First-principles data

## amorphous Al2O3 on β-Ga2O3(-201), Ga atom (bonded to 3 O at 1.93 to 2.13 Å; 1.5 Å from the defect's centre; 3.8 Å into the β-Ga2O3 from the interface) at an O vacancy (charge 0; 3.1 Å into the β-Ga2O3 from the interface) in a stack
PBEsol ΔSCF on HSE06 geometries results
remark: atoms' shifts narrowly missed their lab check; one small model of the interface; the glass has partly ordered
Ga 2p CLS vs. the same atom with the defect absent: -0.83 eV
Ga 2p initial-state shift referenced to the same atom without the defect: -0.09 eV
core-hole screening contribution to the Ga 2p shift with respect to the same atom in the absence of the defect: -0.74 eV

## bare (111)-oriented gold surface, ordered monolayer of the sulfonic acid C4H10O3S (R-SO3H → RSO3* + ½ H2, R = butyl), surface density 3.92 molecules per nm², 2 in each cell
rev-vdW-DF2 results
remark: not checked against measurements; without the herringbone reconstruction
grafting energy per molecule from the vapour onto the ungrafted surface (favourable when negative): -0.37 eV
grafting energy per unit area from the vapour onto the ungrafted surface (negative = favourable): -1.5 eV/nm²
substrate workfunction (WF) before SAM deposition: 5.49 eV

## amorphous InGaZnO_x (In/Ga/Zn molar ratio 3/1/1), O atom (bonded to 2 In and 1 Ga; 3.90 Å from the defect) at an O vacancy (charge +2; the missing O was bonded to 2 In and 2 Zn; nearest metals Zn at 2.2 Å, In at 2.5 Å, Zn at 2.6 Å, In at 2.7 Å and Zn at 3.6 Å)
r2SCAN results
remark: such values missed their lab check; a learned potential made the glass
NQCC C_Q for ¹⁷O: 6.05 MHz
EFG tensor asymmetry: 0.26

## β-Si3N4(0001), bare and reconstructed, one impact of a neutral 5 eV H atom, normal incidence, aimed 0.1 Å from the highest Si atom, along a line passing 0.10 Å from Si 0.6 Å below the top and 1.66 Å from N at the top, slab at 0 K, depths measured down from the host's highest atom, negative above it
r2SCAN molecular dynamics results
remark: one trajectory, not a mean
distance from the projectile to the nearest atom at 0.3 fs: 2.97 angstrom
distance from the projectile to the nearest atom at 2.3 fs: 2.44 angstrom
distance from the projectile to the nearest atom at 4.3 fs: 1.81 angstrom
distance from the projectile to the nearest atom at 6.4 fs: 1.19 angstrom
distance from the projectile to the nearest atom at 7.6 fs: 1.02 angstrom
distance from the projectile to the nearest atom at 10.1 fs: 1.55 angstrom

## HfZrO4 (No. 7), Cr-on-Hf substitution (Cr_Hf), polar orthorhombic phase, Hf and Zr in alternate (001) planes, charge -2, spin 2, about C1 symmetry, nucleus: O with 1 Cr at 2.05 Å, 1 Hf at 2.07 Å and 1 Zr at 2.07 Å, 2.05 Å from the atom with the most spin
r2SCAN on HSE06 geometries results
remark: in a test radical the isotropic part was over 25% off the all-electron value
isotropic hyperfine parameter a for ¹⁷O: 1.24 MHz
electron–nuclear dipolar coupling constant T for ¹⁷O (A∥ = A_iso + 2T): 0.53 MHz

## amorphous InGaZnO_x (In/Ga/Zn molar ratio 1/3/2), Ga atom (bonded to 4 O; 3.85 Å from the defect) at an O vacancy with one H 3.9 Å away (charge -1; as H on metal; the missing O was bonded to 2 Ga and 1 Zn; the metals nearest to the vacant site are Zn at 1.2 Å, Ga at 1.8 Å, Ga at 2.2 Å, Zn at 3.1 Å and Zn at 3.6 Å)
r2SCAN results
remark: such values missed their lab check; a learned potential made the glass; metals trap two of the electrons, and in HSE06 such forms are almost never as stable as charge +1; includes a lasting rearrangement of the glass
C_Q (e²qQ/h) of ⁷¹Ga: -22.8 MHz
EFG tensor asymmetry: 0.17

## ScAl (No. 221), K-on-Sc substitution (K_Sc)
r2SCAN results
remark: not checked against measurements; may not be converged with the cell's size
solution energy of K relative to bulk K and bulk Sc: 3.07 eV

## amorphous InGaZnO_x (In/Ga/Zn molar ratio 2/3/1), O atom (bonded to 2 In and 1 Ga; 2.31 Å from the defect) at an O vacancy holding one H (charge -1; as H on metal; the missing O was bonded to 1 In, 2 Ga and 1 Zn; nearest metals Ga at 1.6 Å, Ga at 1.8 Å, Zn at 2.5 Å, In at 2.8 Å and Ga at 3.3 Å)
r2SCAN results
remark: such values missed their lab check; a learned potential made the glass; metals trap two of the electrons, and in HSE06 such forms are almost never as stable as charge +1
NQCC C_Q for ¹⁷O: 5.48 MHz
EFG tensor asymmetry: 0.32

## a shorted capacitor of tetragonal (P4mm) PbZr0.5Ti0.5O3 (001) between Rh(001) electrodes, 17 cation planes thick, ending in (Zr,Ti)O2, ordered alloy, fcc Rh strained to fit the film, abrupt single-domain model
r2SCAN+rVV10 results
remark: not checked against measurements; the electrode is strained by up to 6.0%
ratio of the out-of-plane polarization in the middle of the film to that of the bulk: 92 %

## In on Si's site with added H near the interface of SiO2 on Si0.75Ge0.25(001) strained to Si, d_int = 3.5 Å (in Si0.75Ge0.25, from interface #1)
HISS results
remark: one site in one model; not checked against measurements
E_bind of H (isolated-atom reference, positive = stable against loss of the atom), same charge 0 with and without the atom: 2.47 eV
E_bind(H) (relative to the isolated atom, εF at the VBM of Si0.75Ge0.25, positive if exothermic): 2.47 eV
binding energy relative to an isolated H atom with the Fermi level at midgap of Si0.75Ge0.25 (positive = bound): 1.90 eV
energy gain on capture of a neutral H atom from vacuum (Fermi level at the Si0.75Ge0.25 conduction-band minimum, positive if exothermic): 1.31 eV

## β-Ga2O3 (C2/m), Tc on Ga's site, charge +3, spin 1/2, on the Ga site with 4 O at a mean 1.84 Å, about Cs symmetry, nucleus: Ga with 6 O at 1.90 to 2.23 Å, 3.55 Å from the atom with the most spin, mean of 2 alike
HSE06 results
remark: the isotropic part lacks core polarization
Fermi contact term for ⁶⁹Ga: 20.8 MHz
axial hyperfine coupling constant b of ⁶⁹Ga (with A∥ = a + 2b): 2.15 MHz

## the reaction CH2NCH2* → CH2NCH* + H* on Pt(111)
RPBE//rev-vdW-DF2 results
remark: not checked against measurements
surface reaction energy ΔE, each adsorbate in its own cell: -0.09 eV